GGA-PBEsol gives Ge2Sb2Te5 (space group Cm) (-3% biaxial strain in the (001) plane) a first-shell Ge bond distance (max.) of 3.201 Å and a strain component in the direction normal to (001) of 1.467 %. LDA predicts that barium strontium tantalum oxide (Ba3SrTa2O9) (space group P-3m1, trigonal) (-4.5% biaxial strain in the (0001) plane) has an E(ε) − E(0) of 41.03 meV per atom and a mean in-plane stress σ∥ (positive = tensile) of -10.39 GPa. GW (G₀W₀@PBE) gives lead titanium oxide (PbTiO3) (space group R3m, rhombohedral) a calculated smallest direct gap of 4.060 eV. PET-OMat-S (machine-learned potential) predicts that ordered PdGe0.25Si0.75 (space group Pm, monoclinic) has a compression modulus of 137 GPa.